Calculated properties

ωB97M(2) with measured sublimation enthalpies and rev-vdW-DF2's formation energy of the solid gives the reaction 11/3 AlH3(N(CH3)3)(g) + 1/2 [NiCl2]2(g) → NiAl3(s) + 2/3 AlCl3(g) + 11/3 N(CH3)3(g) + 11/2 H2(g) (remark: the same calculation in ωB97M-V missed its lab check) a ΔrH(298 K) of -3.47 eV.
HSE06 ΔSCF on r²SCAN geometries gives a random atom in In-Ga-O in the amorphous phase (In:Ga at. ratio 1:1) (no defects introduced) (remark: not checked against measurements; a learned potential made the glass) an O 1s XPS binding-energy shift from the element's average in the defect-free film (mean over the 7 sites 3-fold coordinated by In) of -0.57 eV, a mean O 1s binding-energy shift of the 6 sites coordinated by 3 In and 1 Ga, referenced to the mean for O in the defect-free film of 0.15 eV, an O 1s XPS binding-energy shift from the element's average in the defect-free film (mean over the 3 sites 4-fold coordinated by In) of -0.02 eV and a mean O 1s binding-energy shift of the 17 sites coordinated by 1 In and 2 Ga, referenced to the mean for O in the defect-free film of 0.15 eV.
RPBE on r²SCAN geometries predicts that Cd migration by the interstitial mechanism in TaB2 (P6/mmm) (remark: not checked against measurements) has a migration energy in the (001) plane of 2.58 eV, an upper bound on the 3D migration barrier of 4.68 eV, a transition-state solution energy of Cd, highest saddle, vs. elemental bulk Cd of 13.68 eV, a relative energy of the true interstitial configuration, referenced to the most stable configuration with the atom on a host site of 2.18 eV and a diffusion barrier between interstitial sites, excluding paths that rest on a host atom's site of 2.54 eV.
RPBE//r²SCAN+rVV10 predicts that the etch step (*Si)(*SiH)SiI2 + HI(g) → (*Si)SiI3 + *SiH2 (HI breaking the Si-Si chain bond; once the site has reacted with 1 HI) on Si(110) with a monolayer of H (one on each outermost Si atom) (1.25 nm² surface cell) (remark: not checked against measurements) has an E_ads = E(surface + reactant) − E(surface) − E(reactant) of 0.05 eV.
r²SCAN+rVV10 on rescaled rev-vdW-DF2 geometries predicts that Sn in place of one Ti atom 2.2 Å below the Ti(0001) surface (remark: the same calculation in rev-vdW-DF2 missed its lab check on pure metals; magnetic, but relaxed without spin; reference state: magnetic, but relaxed without spin) has an energy change on moving the impurity to this site from an equivalent site 4.5 Å below the surface of 0.35 eV.
PBEsol gives the band of the wag of NH2 bonded to two Hf (mixed with the twist of NH2 bonded to two Hf; one mode per cell) at the reacting site before the step N-H* + SiMe3(NMe2) → N-SiMe3* + HNMe2 on aminated monoclinic HfO2(001), with 3.8 bridging NH2 and 3.8 bridging OH per nm² (1.1 nm² cell) (remark: such values missed their lab check in r2SCAN+rVV10) a harmonic frequency of 688 cm⁻¹.
detailed balance with unit sticking on optB88-vdW//rev-vdW-DF2 gives Al(C2H5)Cl2 adsorbed on Al/Cu-terminated η2-CuAl(001) (axes b < c < a) (remark: the same calculation in rev-vdW-DF2 missed its lab check on binding energies) a log10(k_des/s⁻¹) at 200 °C of -5.2, a log10(k_des/s⁻¹) at 300 °C of -1.2 and a log10(k_des/s⁻¹) at 400 °C of 1.5.
LAK on r²SCAN geometries predicts that a Ga atom (bonded to 4 O; 2.39 Å from the defect) at interstitial H (charge -1; as H on metal; nearest metals Zn at 1.6 Å, Ga at 1.8 Å, Ga at 2.4 Å, Ga at 2.8 Å and Ga at 2.9 Å) in amorphous In-Ga-Zn oxide (In:Ga:Zn = 1:4:1) (remark: such values missed their lab check; a learned potential made the glass; usually not the lowest form at this charge; includes a lasting rearrangement of the glass) has a ⁷¹Ga quadrupole coupling C_Q (eQV_zz/h) of -6.6 MHz.
r²SCAN-D4//ωB97X-D3(BJ) gives the protonolysis reaction W(OH)2F4(g) + H2O(g) → W(OH)3F3(g) + HF(g) (remark: the same calculation in ωB97M-V missed its lab check on activation energies) an enthalpy of the singlet transition state relative to the separated reactants at 298 K of 40.1 kJ mol⁻¹.
LDA predicts that a bilayer of GaSe-type Ga2SeTe (Te-Ga-Ga-Se from the bottom) on SnSe2 sliding from AbC AbbA to AbC BccB stacking (sites lettered from the bottom, anions in capitals, strained to a common lattice) (remark: not checked against measurements; rough, as the gap is nearly or fully closed) has a change in electrostatic potential difference across the slab (vacuum above minus vacuum below) of 36.2 mV, a switchable 2D polarization (half the absolute change in out-of-plane dipole moment per unit area) of 0.160 pC/m, an activation energy for interlayer sliding from AbC AbbA stacking of 28.03 meV per unit cell, an interlayer sliding barrier per unit area leaving AbC AbbA stacking of 2.219 meV Å⁻², a sliding barrier out of AbC BccB stacking of 19.84 meV per unit cell and a peak interlayer shear stress (out of AbC AbbA stacking) of 488 MPa.
HSE06 ΔSCF on r²SCAN+rVV10 geometries predicts that a surface C atom (bonded to 3 Si, and to Hf of the adsorbate; level with the adsorbate-free surface's top heavy atom) beside intact adsorbed HfCl4 on clean 4H-SiC(11-20) surface (coverage 0.93 × 10¹⁴ cm⁻²) (remark: its lab check passed, but had no case like this) has an EB(C 1s) (adsorbate-free surface E_vac = 0, calibrated to one experimental line) of 288.31 eV and a XPS chemical shift of C 1s from the substrate component of 0.41 eV.
r²SCAN+rVV10 predicts that the removal of one surface atom as SrCl2(g) on initially bare tetragonal SrTiO3(001), TiO2-ended, after adsorbing 9.9 HCl per nm² (1.21 nm² cell) (remark: not checked against measurements; a rebuilt layer, which a real surface needn't reach; an upper bound) has a lowest-energy removal cost among the sites examined, any ligands taken off the surface of 3.88 eV.
r2SCAN predicts that an interstitial vanadium atom in MoP (P-6m2, #187) has a Bader charge on V of 0.78 e, a magnetic moment on the V atom of 0 μB, a relaxation volume of 18.0 Å³, a minimum V-P distance of 2.18 Å and a minimum V-Mo distance of 2.34 Å.
DD-RSH-CAM predicts that a C_i center in ordered Mg0.75Cd0.25Te (P-43m, #215) (chemically ordered alloy) (remark: a lower state may be missing; a further charge may be stable; this method missed its lab check) has a highest stable charge state of 3 e and a lowest stable charge state of -2 e.
r²SCAN ΔSCF on r²SCAN+rVV10 geometries predicts that a C atom (bonded to 3 H and C; C-C 1.54 Å) of intact adsorbed Ta(NtBu)(NEt2)3 on bare (0001) surface of α-Al2O3 (coverage 0.73 × 10¹⁴ cm⁻²) (remark: not checked against measurements; partly dissociated, with a bond stretched by over 18%) has a core-level C 1s binding-energy shift (relative to C bonded to 3 H and C in gaseous Ta(NtBu)(NEt2)3, 1.53 Å from its heavy neighbour) of 0.75 eV, an initial-state part of the C 1s shift (relative to C bonded to 3 H and C in gaseous Ta(NtBu)(NEt2)3, 1.53 Å from its heavy neighbour) of 1.75 eV and a final-state (screening) part of the C 1s shift (relative to C bonded to 3 H and C in gaseous Ta(NtBu)(NEt2)3, 1.53 Å from its heavy neighbour) of -1.00 eV.
optB88-vdW on rev-vdW-DF2 geometries predicts that an ordered monolayer of the carboxylic acid C13H23F3O2 (R-COOH → RCOO* + ½ H2, R = 12,12,12-trifluorododecyl) on pristine (111) facet of Au (molecular coverage 3.92 nm⁻², 2 per periodic cell) (remark: not checked against measurements; without the herringbone reconstruction) has a reaction energy per molecule relative to the uncoated surface and gas-phase molecules (negative = favorable) of -1.15 eV.
LDA on r²SCAN+rVV10 geometries gives the MoN/o-Hf0.5Zr0.5O2/MoN stack in short circuit ((001)-oriented Pca2_1 film, Mo-terminated (0001) electrodes) (8 cation layers thick, ordered alloy, NiAs-type MoN strained to match the film, abrupt interfaces, single domain, polarization relative to cubic fluorite) (remark: the same calculation in r2SCAN+rVV10 missed its lab check; the electrode is strained by up to 8.1%; includes any change in the interface's bonding) an n-type SBH difference between polarization states (away from minus toward the electrode) of -0.91 eV.
TASK predicts that interstitial O near the a-Al2O3/a-SiO2 interface (located 0.5 Å inside the amorphous Al2O3 layer from interface 2, coordinated by 1 O + 1 Si at charge +1 and by 1 Al + 1 Si at charge -2) (remark: one site in one model; one charge is only metastable; the glass itself may hold the carrier; not converged with the cell's size; the same calculation in HSE06 missed its lab check) has a thermodynamic charge-state transition energy (+1/0) measured from the valence band top of amorphous Al2O3 of -0.33 eV.
TASK on r²SCAN geometries gives 4H-SiC (P63mc) with Ti on 6.25% of the C sites (3.0×10²¹ cm⁻³) (periodic array of neutral dopants, site beside 4 Si (quasi-cubic), at the undoped r2SCAN lattice, site symmetry m, no spin-orbit coupling) (remark: not checked against measurements; the structure may be peculiar to so small a cell) a VBM shift upon doping, with host-core alignment of -0.281 eV, a Bloch spectral weight of the VB edge of 73 % and a titanium character of the valence band edge of 2.6 %.
r2SCAN predicts that S interstitial migration in rutile GeO2 (path: the lowest for long-range travel along one line, charge +2) (remark: a rival form or path lies close; not checked against measurements) has a diffusion barrier at -1.5% volume change under isotropic (hydrostatic) strain of 2.405 eV, a diffusion barrier at +1.5% volume change under isotropic (hydrostatic) strain of 2.340 eV, a migration energy at -2% biaxial strain in the (001) plane of 2.725 eV, a migration energy at +2% biaxial strain in the (001) plane of 1.876 eV, an Em under [100] uniaxial stress at -1% strain (most favourable orientation) of 2.451 eV and an Em under [100] uniaxial stress at +1% strain (most favourable orientation) of 2.339 eV.
HSE06 + one-dimensional multiphonon theory predicts that the S_O–V_Ga center in beta-Ga2O3 (C2/m, #12) (Ga site with 4 O neighbours at a mean 1.84 Å and O site with 3 Ga neighbours at a mean 1.87 Å, magnetic moment 1 μ_B at q = +2 and 0 μ_B at q = +1, metastable configuration at q = +1) (remark: it has rearranged away from the named sites; one charge is never the lowest (negative U); the same atoms are lower as another defect; near or past the s-wave limit, so it only shows fast capture; such values missed their lab check badly, and real capture can be far faster) has a direct non-radiative multiphonon capture cross-section for electrons at 300 K, defect initially in charge state +2 of 2.3e-12 cm², a direct non-radiative multiphonon capture cross-section for electrons at 150 K, defect initially in charge state +2 of 5.3e-12 cm², a direct non-radiative multiphonon capture cross-section for electrons at 450 K, defect initially in charge state +2 of 1.4e-12 cm², a direct multiphonon rate coefficient for electron capture at T = 300 K into the defect with initial charge q = +2 of 5.2e-05 cm³/s and a thermal activation energy of σn near 300 K, electron capture at q = +2 of -0.03 eV.
r²SCAN+rVV10 predicts that an O atom (in C3H7O; bonded to C, and to Si of the surface) of reacted iPrOH (split into C3H7O (on Si) and H (on N)) on bare (0001) β-Si3N4 (coverage 0.67 × 10¹⁴ cm⁻²) (remark: the surface is metastable, as it has a lower form; other products may be lower) has a length of the O–C bond of 1.44 Å, a distance from adsorbate O to the bonded surface Si atom of 1.60 Å and a vertical offset Δz from the highest non-H atom of the pre-adsorption surface of 1.2 Å.
r²SCAN+rVV10 predicts that the antipolar Pbca phase of HfO2 with Al and Nb substituted on 6.25% and 6.25% of the cation sites, respectively (epitaxially strained to the (001) plane of the polar phase at +2% biaxial strain, in its own lowest-energy orientation, single Hf28Al2Nb2O64 SQS) (remark: not checked against measurements) has a relative energy ΔE (vs. monoclinic film) of 81.3 meV per formula unit.
HSE06 predicts that Nb on Hf's site near the interface of amorphous HfO2 on amorphous SiO2 (0.2 Å into the amorphous HfO2 from interface 2, at a site bonded to 7 O) (remark: one site in one model; includes a wider rearrangement of the stack; not converged with the cell's size; this method missed its lab check) has a U_eff (q = -2) of -0.66 eV and a U_eff (q = -3) of 1.39 eV.